Calculated properties

| Compound | Space group | Theory | Result |
|---|---|---|---|
| C₁₄H₁₂CuN₄O₄ | P2₁/c | r2SCAN+rVV10 | magnetization 0.035 T |
| NaSr2CrF8 | P21/c | r2SCAN+U | magnetization 0.21 T |
| ScHfN (scandium hafnium nitride) | P3m1 | r2SCAN | magnetization 0.082 T; Fermi-level spin polarization 55 % |
| HfVMn₄ intermetallic | R3m | r2SCAN | magnetization 0.51 T; Fermi-level spin polarization 9 % |
| NbVSn intermetallic | I4mm | r2SCAN | magnetization 0.055 T; Fermi-level spin polarization -16 % |
| BaMgVF₆ (barium magnesium vanadium fluoride) | P3̄1c | r2SCAN+U | magnetization 0.25 T |
| RbCeCo₂Cl₈ (rubidium cerium cobalt chloride) | R3̄ | r2SCAN+U+rVV10 | magnetization 0.25 T |
| CsCr2SnO8 | C2/m | r2SCAN+U | magnetization 0.056 T; Fermi-level spin polarization 100 % |
| Am(BF4)3 | P63/m | r2SCAN | magnetization 0.34 T |
| Cs3Ba2PuO6 | C2/m | r2SCAN+U | magnetization 0.13 T |
| Ti₄Mn₃Co intermetallic | Pmmm | r2SCAN | magnetization 0.33 T; Fermi-level spin polarization -28 % |
| VMnRuAl | P4mm | r2SCAN | magnetization 0.40 T; Fermi-level spin polarization -61 % |